Simulation summary

1. aluminium arsenide (AlAs), hydrogen in an interstitial position adjacent to substitutional tellurium on the arsenic site (H(i)–Te(As)), most stable geometry for each charge state: DD-r2SCAN (remark: not checked against measurements) isotropic elastic dipole in charge state 0 (positive for lattice expansion) 6.0 eV
2. B-doped GaN (P63mc, 2.78% of Ga sites substituted, 1.2×10²¹ cm⁻³), neutral dopants on a regular lattice, r2SCAN cell of the dopant-free crystal, SOC off: DFT-r2SCAN (remark: the same calculation in HSE06 missed its lab check) theoretical ΔE_g on doping (host-like band edges) -0.053 eV
3. amorphous SiO2 with 1.4 free OH per nm², etch step (*O)SiF3 + HCl(g) → *OH + SiClF3(g) (HCl breaking the last Si-O back bond; once the site has reacted with 2 HF), at the Si that starts bonded to F at 1.56, F at 1.57, F at 1.58 and O at 1.59 Å, whose 1.59 Å bond breaks, 1.45 nm² cell: r2SCAN+rVV10 (remark: one patch of a glass that a learned potential made; one site of one small amorphous model; the surface is metastable, as it has a lower form) Si-Cl distance at the transition state (a bond that the reaction forms) 2.56 Å, O-H distance at the transition state (a bond that the reaction forms) 1.07 Å, chlorine–hydrogen separation in the transition state for the bond that breaks 1.74 Å, silicon–oxygen separation in the transition state for the bond that breaks 1.73 Å, TS imaginary frequency (lower bound) 219 cm⁻¹
4. H interstitial in amorphous In-Y-O (In:Y = 5:1), q = -1, H–In = 1.87 and 1.98 Å, nearest O at 2.50 Å from H: DFT-r2SCAN (remark: a learned potential made the glass; this method's wavenumbers just missed their lab check) highest harmonic wavenumber of H 1326 cm⁻¹, net Bader charge of H -0.45 e